DFT results

DFT-HSE06 gives the (110) surface of PbClBr (space group Pnma) (3.9 Å film) an ionization potential of 7.60 eV.